Simulation summary

1. AlB$_{3}$N$_{4}$ [P$\bar{4}$m2]: mBEEF calculated smallest direct gap 4.164 eV
2. VTiC [P2$_{1}$/m]: HSE volume 12 Å³ per atom
3. Co$_{3}$TaS$_{4}$ [P$\bar{4}$3m]: GGA-PBEsol (remark: not the ground state) calculated band gap 0.0 eV
4. RuLiCl$_{6}$ [R$\bar{3}$]: HSE (remark: not the ground state) elastic constant C44 6.29 GPa, largest spin moment on one atom 1.991 μB, Poisson's ratio (Hill average) 0.273, longitudinal speed of sound in a polycrystal 2.841 km/s, transverse speed of sound in a polycrystal 1.587 km/s, elastic Debye temperature 183.2 K
5. Cd4SeTe3 [Pm], -1% biaxial strain in the (001) plane: PET-OMAD-S (machine-learned potential) lowest optical phonon at the zone centre (negative if imaginary) 24.24 cm⁻¹
6. RuTiK$_{2}$O$_{6}$ [Fm$\bar{3}$m]: GGA-PBEsol formation energy -1.9 eV per atom
7. Hf$_{2}$ZrSe$_{4}$Te$_{2}$ [P3m1]: r²SCAN+rVV10+SOC density of states within about 0.2 eV of the Fermi level 0.164 states/eV per atom
8. AgCu$_{3}$Cl$_{4}$ [I$\bar{4}$2m], -1.6% biaxial strain in the (001) plane: evGW@r²SCAN calculated smallest direct gap 2.177 eV
9. Ba$_{9}$Te$_{2}$Se [C2/m]: r²SCAN volume 58 Å³ per atom
10. SrAg$_{4}$As$_{2}$ [R$\bar{3}$m]: PET-OMat-S (machine-learned potential) volume 21 Å³ per atom
11. AlInWO6 [P312, #149], (10-10) plane strained biaxially by -1%: HSE calculated smallest direct gap 3.996 eV
12. CdSrF$_{4}$ [I4$_{1}$/a], on the lattice of SrZnF4: GGA-PBEsol (remark: without LO-TO splitting) highest zone-center phonon 390 cm⁻¹
13. AgRuO$_{3}$ [Pmmm]: GGA-PBEsol density of states within about 0.2 eV of the Fermi level 0.581 states/eV per atom, shear modulus (Hill average) 45.99 GPa, Young's modulus (Hill average) 126.2 GPa, Poisson's ratio (Hill average) 0.372, longitudinal speed of sound in a polycrystal 5.577 km/s, transverse speed of sound in a polycrystal 2.520 km/s
14. Pb3Sn2S3Se2 [R3m]: rSCAN (remark: doubtful: it includes the strain energy of another functional's geometry) formation energy -0.6 eV per atom
15. Au2GeSiS4 [Fmm2]: DFT-LDA (remark: without LO-TO splitting) highest zone-center phonon 508 cm⁻¹
16. PbRbSbCl$_{6}$ [P312], at 1 GPa: r²SCANh calculated band gap 3.8 eV